[r2SCAN + spin-orbit coupling] Ta4FeNi (P4/mcc): orbital moments (spins along c, Ta) = -0.007 μB, orbital moments (spins along c, Fe) = 0.094 μB, orbital moments (spins along c, Ni) = 0.012 μB
[r2SCAN + spin-orbit coupling] tetragonal AuCoPd6 (P4/mmm, tetragonal): orbital moments (spins along c, Au) = 0.018 μB, orbital moments (spins along a, Au) = 0.007 μB
[r2SCAN + spin-orbit coupling] monoclinic Cr2Ga2V3 (C2/m, monoclinic): orbital moments (spins along [1 0 0.07], Cr) = -0.012 μB, orbital moments (spins along b, Cr) = -0.012 μB
[r2SCAN + spin-orbit coupling] tetragonal Ir2NiTa (P4/mmm, tetragonal): orbital moments (spins along c, Ni) = 0.019 μB, orbital moments (spins along c, Ir) = 0.029 μB, orbital moments (spins along a, Ta) = -0.007 μB, orbital moments (spins along a, Ni) = 0.001 μB, orbital moments (spins along a, Ir) = 0.038 μB
[r2SCAN + spin-orbit coupling] monoclinic Fe2IrNi8 (C2/m, monoclinic): orbital moments (spins along [0.56 0 1], Fe) = 0.062 μB, orbital moments (spins along [0.56 0 1], Ir) = 0.082 μB, orbital moments (spins along [−0.29 0 1], Fe) = 0.069 μB, orbital moments (spins along [−0.29 0 1], Ir) = 0.068 μB
[r2SCAN + spin-orbit coupling] FeCoAl2 (Pmma): orbital moments (spins along b, Co) = 0.026 μB, orbital moments (spins along a, Fe) = 0.055 μB, orbital moments (spins along a, Co) = 0.029 μB
[r2SCAN + spin-orbit coupling] orthorhombic FeGe2Rh (Pmc21, orthorhombic): orbital moments (spins along b, Fe) = 0.067 μB
[r2SCAN + spin-orbit coupling] monoclinic Gd2O7Si2 (C2/m, monoclinic): orbital moments (spins along [−0.09 0 1], Gd) = 0.016 μB, orbital moments (spins along b, Gd) = 0.015 μB
[r2SCAN + spin-orbit coupling] La2Co2Sn (C2/c): orbital moments (spins along [1 0 0.59], La) = -0.009 μB, orbital moments (spins along [1 0 0.59], Co) = 0.098 μB
[r2SCAN + spin-orbit coupling] orthorhombic AuPd2V (Cmcm, orthorhombic): orbital moments (spins along a, V) = 0.027 μB, orbital moments (spins along b, V) = 0.015 μB
[r2SCAN + spin-orbit coupling] tetragonal Al2CuFe (P4/mmm, tetragonal): orbital moments (spins along c, Fe) = 0.032 μB, orbital moments (spins along a, Fe) = 0.035 μB
[r2SCAN + spin-orbit coupling] monoclinic Fe2In5Sc4 (P2/m, monoclinic): orbital moments (spins along [0.65 0 1], Fe) = 0.052 μB, orbital moments (spins along b, Fe) = 0.050 μB
[r2SCAN + spin-orbit coupling] orthorhombic Ni5Pt6Sn (Immm, orthorhombic): orbital moments (spins along a, Sn) = -0.005 μB, orbital moments (spins along c, Sn) = -0.006 μB
[r2SCAN + spin-orbit coupling] tetragonal Al6CrZr (P4/mmm, tetragonal): orbital moments (spins along c, Cr) = -0.006 μB, orbital moments (spins along a, Zr) = -0.005 μB, orbital moments (spins along a, Cr) = -0.005 μB
[r2SCAN + spin-orbit coupling] Ag2MnInS4 (I-4): orbital moments (spins along c, Mn) = -0.003 μB, orbital moments (spins along a, Mn) = -0.004 μB
[r2SCAN + spin-orbit coupling] tetragonal Cl7K3Mn2 (I4/mmm, tetragonal): orbital moments (spins along c, Mn) = 0.005 μB, orbital moments (spins along [1 −1 0], Mn) = 0.005 μB